First-principles data

- monoclinic AgSbBr₄ (P2/m), V_Ag×, 24-atom supercell, elemental reference states: PBE+D3(BJ) E_f 0.57 eV
- rhombohedral ordered Hf₀.₅Ti₀.₅C (R3̄m), Ti_Hf×, 28-atom supercell, elemental reference states: PET-OMat-S (machine-learned potential) E_f 0.35 eV
- cubic spinel CdIn₂O₄, V_Cd×, 28-atom supercell, elemental reference states: RPBE (remark: doubtful: it includes the strain energy of another functional's geometry) E_f 5.14 eV
- rhombohedral ordered SnSe₀.₅Te₀.₅ (R3̄m), Snᵢ×, 28-atom supercell, elemental reference states: DFT (r2SCAN) (remark: doubtful: it includes the strain energy of another functional's geometry) E_f 3.01 eV
- cubic ordered Ge₀.₁₂₅Si₀.₈₇₅ (P4̄3m), V_Ge×, supercell of 32 atoms, under germanium-rich conditions: DFT (PBE) E_f 3.64 eV
- tetragonal YPtGa₃ (I4̄m2), V_Ga× (4-fold site), 25-atom supercell, elemental reference states: DFT (PBEsol) E_f 0.47 eV
- trigonal ordered Hf₀.₇₅Zr₀.₂₅S₂ (P3̄m1), V_S× (site 2 of 4), 36-atom supercell, elemental reference states: SevenNet-0+D3(BJ) (machine-learned potential) E_f 3.30 eV
- trigonal Sn₃S₅Se (P3m1), V_S× (site 1 of 5), 36-atom supercell, elemental reference states: PBE+D3 (remark: doubtful: it includes the strain energy of another functional's geometry) E_f 1.60 eV
- trigonal Ge₇C (P3̄m1), V_Ge× (site 5 of 7), supercell of 48 atoms, under germanium-rich conditions: PET-MAD-S 1.6 (machine-learned potential) E_f 1.96 eV
- CdNiTiTe₄, V_Cd× in a sheet, 28-atom supercell, elemental reference states: DFT (PBE) E_f 0.47 eV
- cubic LiLu₄AlSe₈ (F4̄3m), Cuᵢ×, 28-atom supercell, elemental reference states: DFT (PBEsol) E_f 0.82 eV
- covellite CuS, V_S× (5-fold site), supercell of 36 atoms, under copper-rich conditions: DFT (PBEsol) E_f 2.25 eV
- orthorhombic ordered W₀.₇₅Mo₀.₂₅ (Cmmm), Cᵢ×, supercell of 36 atoms, under tungsten-rich conditions: DFT (PBE) E_f 1.61 eV
- trigonal HfZrSnSe₆ (P3m1), V_Se× (site 5 of 6), 36-atom supercell, elemental reference states: DFT (PBE) (remark: doubtful: it includes the strain energy of another functional's geometry) E_f 3.21 eV
- Ta2NbWAl12 (Pmmm), neutral Al vacancy (site 6 of 6), 32-atom cell, from the pure elements: DFT (PBE) (remark: doubtful: it includes the strain energy of another functional's geometry) E_f 1.92 eV
- cubic GaB₃P₄ (P4̄3m), V_Ga×, 32-atom supercell, elemental reference states: DFT (PBE) E_f 2.58 eV
- rock-salt TaC (Fm-3m), neutral H interstitial, 32-atom cell, C-rich: DFT (PBEsol) E_f 1.91 eV
- triclinic PbSnTe₂ (P1̄), Sn_Pb×, 32-atom supercell, elemental reference states: DFT (PBEsol) (remark: doubtful: it includes the strain energy of another functional's geometry) E_f 0.23 eV
- hexagonal ordered GaTe₀.₅Se₀.₅ (P6̄m2), Seᵢ×, 32-atom supercell, elemental reference states: r2SCAN+D3(BJ) (remark: doubtful) E_f 0.86 eV
- InGaS2 (P-3m1), neutral S-on-Ga antisite, under +0.75% of biaxial strain in the (0001) plane, 32-atom cell, from the pure elements: PBE+D4 (remark: doubtful: it includes the strain energy of another functional's geometry) E_f 2.34 eV
- Heusler TiRu₂Al (Fm3̄m), V_Ru×, 32-atom supercell, elemental reference states: DFT (r2SCAN) E_f 2.49 eV
- tetragonal MgCu (P4mm), V_Cu× (14-fold site), supercell of 24 atoms, under copper-rich conditions: PET-OMat-S (machine-learned potential) E_f 0.78 eV
- rhombohedral ordered In₀.₅Ga₀.₅AlO₃ (R3), In_Ga×, 40-atom supercell, elemental reference states: RPBE (remark: doubtful: it includes the strain energy of another functional's geometry) E_f 1.41 eV
- Ge3Si5 (P3m1), neutral Si vacancy (site 3 of 5), 32-atom cell, Si-rich: MACE-MPA-0 (machine-learned potential) E_f 2.31 eV
- MgO (Fm-3m), neutral Mg vacancy, 54-atom cell, O-rich: revTPSS (remark: doubtful: it includes the strain energy of another functional's geometry) E_f 3.04 eV
- trigonal Ga₃PAsSb (P3m1), Liᵢ×, 24-atom supercell, elemental reference states: DFT (PBE) (remark: doubtful: it includes the strain energy of another functional's geometry) E_f 0.48 eV
- rhombohedral AgHF₂ (R3̄m), V_F×, 52-atom supercell, elemental reference states: DFT (PBEsol) (remark: doubtful: it includes the strain energy of another functional's geometry) E_f 4.58 eV
- orthorhombic ordered Mg₂Hf₀.₅Ti₀.₅O₄ (P222₁), V_O× (site 2 of 4), 28-atom supercell, elemental reference states: DFT (r2SCAN) E_f 6.94 eV
- wurtzite GaN (P6₃mc), V_N×, supercell of 36 atoms, under nitrogen-rich conditions: DFT (PBE) E_f 3.59 eV
- In4Sb2AsP (P-42m), neutral P-on-Sb antisite, 32-atom cell, from the pure elements: PET-OMat-S (machine-learned potential) E_f -0.19 eV
- trigonal Sn₂Ge₅Si₅ (P3m1), V_Ge× (site 5 of 5), 36-atom supercell, elemental reference states: DFT (PBE) E_f 3.00 eV
- orthorhombic Ti₂TaVSi₄ (Pmm2), Si_Ti× (next to 8 Si and 4 V), 32-atom supercell, elemental reference states: PET-OMat-S (machine-learned potential) E_f 2.05 eV